AsH<sub>3</sub> on hydroxylated monoclinic HfO<sub>2</sub>(001) with 7.6 bridging OH per nm², 0.95 intact molecules per nm² by r²SCAN+rVV10 => shortest bond from adsorbate As to surface Hf 3.06 Å, largest change in d(As–H) from the free to the adsorbed molecule -0.010 Å